DFT results

Within RPBE, a Si dangling bond (backed by two Si and one Ge) near the interface of SiO2 on Si0.75Ge0.25(110) strained to Si (0.8 Å into the Si0.75Ge0.25 from interface 2, total charge 0, reaction: Si-H → bare Si + H in a nearby bond) (remark: one path at one site in one model; more than one step, with one saddle converged; the same calculation in HSE06 missed its lab check) is found to have a forward activation energy of 2.42 eV.